According to PBEsol, NaCdCl3 (R-3) has a lowest zone-center optical phonon frequency (negative if imaginary) of 59.31 cm-1, a one-third of the trace of the high-frequency dielectric tensor of 3.109, a zero-frequency electronic refractive index (directional average) of 1.763 and a refractive index difference ne − no of -0.050.
According to HSE06+D3(BJ), C22H14N2 (P21/c) (at 2 GPa) has a lowest zone-center optical phonon frequency (negative if imaginary) of 49.46 cm-1.
At the PET-OMat-S (machine-learned potential) level, In2SnCl4 (C2/m) shows a lowest zone-center optical phonon frequency (negative if imaginary) of -38.64 cm-1.
At the rev-vdW-DF2 level, Sb2Se2S (R3m) shows a lowest zone-center optical phonon frequency (negative if imaginary) of 52.89 cm-1.
At the PBEsol level, Ti4CrN4 (I4/m) shows a lowest zone-center optical phonon frequency (negative if imaginary) of 204.2 cm-1.
According to PBEsol, Cs2SnF6 (cesium hexafluorostannate) (Fm-3m) has a lowest zone-center optical phonon frequency (negative if imaginary) of 31.44 cm-1, a one-third of the trace of the high-frequency dielectric tensor of 2.134, a zero-frequency electronic refractive index (directional average) of 1.461 and a refractive index difference ne − no of 0.000.
At the PBEsol level, TaNbNi (P4/nmm) shows a lowest zone-center optical phonon frequency (negative if imaginary) of 73.18 cm-1, a R at 589 nm of 62.32 %, an optical constant n at 589 nm of 3.599, an imaginary refractive index (589 nm) of 4.130, an optical constant n at 193 nm of 1.123 and an imaginary refractive index (193 nm) of 2.910.
According to r2SCAN+D3(BJ), C8H8N2O2 (C2/c) (pressure: 3 GPa) has a lowest zone-center optical phonon frequency (negative if imaginary) of 93.80 cm-1.
At the MACE-MPA-0 (machine-learned potential) level, AuAlSnSe4 (I-4) shows a lowest zone-center optical phonon frequency (negative if imaginary) of 15.09 cm-1.
According to PET-OMat-S (machine-learned potential), MnFe3Ga4 (R3) has a lowest zone-center optical phonon frequency (negative if imaginary) of 79.17 cm-1.
At the PET-OMat-S (machine-learned potential) level, InAlSe2 (P4/mmm) shows a lowest zone-center optical phonon frequency (negative if imaginary) of 27.35 cm-1.
According to PBEsol, Mg6CuGa2 (P-62m) has a lowest zone-center optical phonon frequency (negative if imaginary) of 71.91 cm-1.
At the PET-MAD-S 1.6 (machine-learned potential) level, Ru3Ga2B2 (Cmmm) shows a lowest zone-center optical phonon frequency (negative if imaginary) of -49.81 cm-1.
According to PET-MAD-S 1.6+D3(BJ) (machine-learned potential), Hf3PtS8 (P-3m1) has a lowest zone-center optical phonon frequency (negative if imaginary) of 16.71 cm-1.
According to PBEsol, Ti2CrAg (P4/mmm) has a lowest zone-center optical phonon frequency (negative if imaginary) of 127.3 cm-1.
According to PBEsol, Lu6Ga2N (Fm-3m) has a lowest zone-center optical phonon frequency (negative if imaginary) of 23.45 cm-1.
According to MACE-MPA-0 (machine-learned potential), ordered KAlSe1.5S0.5 (Pm) has a lowest zone-center optical phonon frequency (negative if imaginary) of 41.97 cm-1.
At the r2SCAN+D3(BJ) level, C12H12S4 (P21/c) (at 4 GPa) shows a lowest zone-center optical phonon frequency (negative if imaginary) of 32.67 cm-1.
According to PBEsol, VCu3 (P63/mmc) (remark: not the ground state) has a lowest zone-center optical phonon frequency (negative if imaginary) of 97.77 cm-1.
At the MACE-MPA-0 (machine-learned potential) level, K5CuAs2 (R-3m) shows a lowest zone-center optical phonon frequency (negative if imaginary) of 47.86 cm-1.
According to PET-OMat-S (machine-learned potential), BaLuCuS2Se (Cmcm) has a lowest zone-center optical phonon frequency (negative if imaginary) of 37.20 cm-1.
According to r2SCAN, Sn3As4 (P-43m) has a lowest zone-center optical phonon frequency (negative if imaginary) of 59.01 cm-1.
At the SevenNet-l3i5 (machine-learned potential) level, NiMo5Ir2 (P-4m2) shows a lowest zone-center optical phonon frequency (negative if imaginary) of -30.33 cm-1.
According to PET-OMat-S (machine-learned potential), Fe2CoPd (I4/mmm) has a lowest zone-center optical phonon frequency (negative if imaginary) of 118.1 cm-1.